Simulation summary

crystal, symmetry, functional, result
GaNaRb2Cl6, "P-3m1, no. 164", r²SCAN+rVV10, electron effective mass in the ab plane 0.54 m_e; m_e* along c 1.5 m_e
NiK2Sb2, "Cmcm, no. 63", r²SCAN+rVV10, average Bader volume of K 22.9 Å^3; average Bader volume of Ni 17.5 Å^3; average Bader volume of Sb 44.2 Å^3